Calculated properties

formula & symmetry & case & functional & remark & result \\
\hline
BPtV & No. 63 & (001) slab, 7.3 Å film & HSE06 hybrid DFT & - & vacuum work function 4.57 eV \\
Mg2NiGa3 & Cmcm & (010) surface, 12.7 Å film & HSE06 hybrid DFT & doubtful: it includes the strain energy of another functional's geometry & surface energy σ 1.13 J/m^2 \\
F6PdSn & No. 163 & - & SevenNet-0 (machine-learned potential) & doubtful: the cell is unstable against strain in DFT & Hill-averaged shear modulus G_H 12.03 GPa; Young's modulus (Voigt–Reuss–Hill average) 31.60 GPa; c11 39.16 GPa; c12 17.57 GPa; c13 22.54 GPa; c33 56.87 GPa \\
Ir3LaRh2 & No. 65 & - & DFT (PBEsol) & - & cell volume per atom 17.2 A^3/atom \\
CoHf2V3 & No. 166 & neutral nitrogen interstitial defect, 24-atom cell & r2SCAN meta-GGA & - & maximum host-atom displacement Δr_max 0.430 Å \\
Y5Bi4S & I4/m & (110) surface, 13.6 Å film & PET-OMat-S (machine-learned potential) & - & surface energy σ 0.69 J/m^2 \\
C5GeSi6 & No. 115 & - & OFR2 & doubtful: the cell's symmetry or starting geometry may have kept it from a lower structure & DOS within ~0.4 eV of E_F 0.120 states/eV per atom \\
BeCdSe2 & No. 31 & - & r2SCAN meta-GGA & - & computed E_g (direct) 1.966 eV \\
As2In7Sb5 & No. 1 & neutral native antimony interstitial, 42-atom cell & HSE06 hybrid DFT & doubtful & cell spin magnetic moment 1 μ_B \\
C2Ge3Si3Sn2 & No. 119 & (100) slab, 7.5 Å film & DFT-LDA & doubtful: the cells may differ in a second way, such as a distortion that only some of them made, so their differences needn't come from the stated change & vacuum work function 4.88 eV \\
Ge3Ti4V & No. 15 & - & HSE06 hybrid DFT & - & DOS within ~0.4 eV of E_F 0.470 states/eV per atom \\
Sr5Cu2O8 & I4/mmm & Ca substituting for Sr (site 2 of 2), 1 in 15 & r2SCAN meta-GGA & - & computed largest spacing between adjacent energy levels near the Fermi level 0.824 eV; computed highest occupied to lowest unoccupied eigenvalue gap 0.824 eV \\
beta-BaO14P4V2 & - & sulfur substituting for oxygen (site 5 of 7), 1 in 28 & DFT (PBEsol) & - & cell spin magnetic moment 8 μ_B; largest local spin magnetic moment μ_spin 1.659 μ_B \\
Cd4HgSe8Zn3 & No. 156 & neutral mercury-on-zinc antisite (site 2 of 3), 48-atom cell & r²SCAN+D4 & - & computed largest spacing between adjacent energy levels near the Fermi level 0.641 eV; computed highest occupied to lowest unoccupied eigenvalue gap 0.641 eV \\
RhAuIn4 & P4/mmm & (101) surface, 7.4 Å film & r²SCAN+SOC & doubtful & DOS within ~0.2 eV of E_F 0.491 states/eV per atom \\
FeIr3 & No. 221 & molybdenum substituting for iron, 25% Mo & DFT-LDA & - & DOS within ~0.4 eV of E_F 1.087 states/eV per atom; spin polarization around the Fermi energy 7.68 %; cell spin magnetic moment 8.626 μ_B; largest local spin magnetic moment μ_spin 2.479 μ_B \\